{"formula": "MgCa7C16", "sg": "Fmmm, no. 69", "xc": "r2SCAN0", "remark": "doubtful: it includes the strain energy of another functional's geometry", "ΔE_mix vs. P42/mnm MgC2 and P42/mnm CaC2 [meV/atom]": 7.345}
{"formula": "Mg3Ca5C16", "sg": "Fmmm, no. 69", "xc": "r2SCAN0", "remark": "doubtful: it includes the strain energy of another functional's geometry", "ΔE_mix vs. P42/mnm MgC2 and P42/mnm CaC2 [meV/atom]": 17.28}